Crystal; Space group; Functional; Remark; Hole conductivity effective mass (directional harmonic mean) [m0]
monoclinic Cu2HgSSiTe3; Cm, No. 8; r2SCAN; doubtful: the gap is so narrow that the bands may be inverted; 0.205